{"compound": "Hf3ZrO8", "space_group": "P-1", "system": "Dy on Zr's site, in the growth that favours it most", "method": "r2SCAN with HSE06 band edges", "formation energy with Fermi level at valence band top (charge +1) [eV]": 1.31, "formation energy with Fermi level at valence band top (charge 0) [eV]": 1.90, "formation energy with Fermi level at valence band top (charge -1) [eV]": 2.66}
{"compound": "PtSi3P2", "space_group": "P1, no. 1", "system": "phosphorus vacancy, site 1a at 0.94 0.56 0.6", "method": "r2SCAN with HSE06 band edges", "unpaired electrons (charge +1)": 0.00, "unpaired electrons (charge 0)": 1, "unpaired electrons (charge -1)": 0.00}
{"compound": "AlNiLa3S7", "space_group": "P6_3, no. 173", "system": "neutral aluminum vacancy, Al-rich", "method": "DFT (r2SCAN)", "defect formation energy [eV]": 6.1}
{"compound": "AlTaO4", "space_group": "Pbcn", "system": "O vacancy, site 8d at 0.23 0.19 0.08", "method": "r2SCAN with HSE06 band edges", "remark": "further charges may be stable", "emission width at 300 K (hole capture at charge +1) [eV]": 0.70}
{"compound": "C7H6NNaO3S2(012) surface", "space_group": "P2_12_12_1, no. 19", "system": "outermost layer H, subsurface H, H and NaHOS, from the bulk band edges", "method": "hybrid DFT (HSE06)", "electron affinity [eV]": 2.8}
{"compound": "Ca8SrBa4(10-11) surface", "space_group": "R-3m, no. 166", "system": "outermost layer Ba, subsurface Ca, Ca, Ba, Ca, Ca, Ba, Ca and Ca", "method": "DFT (r2SCAN)", "work function [eV]": 2.4}
{"compound": "AlK3P2", "space_group": "P-1, no. 2", "system": "phosphorus-site sulfur, site 2i at 0.41 0.41 0.96", "method": "r2SCAN+rVV10 with HSE06 band edges", "remark": "further charges may be stable", "unpaired electrons (charge +1)": 0.00, "unpaired electrons (charge 0)": 1}
{"compound": "PbFCl-type LaSF", "system": "(F_S + S_F) defect complex, charge: 0", "method": "DFT (r2SCAN)", "energy to exchange two nearby atoms [eV]": 2.11}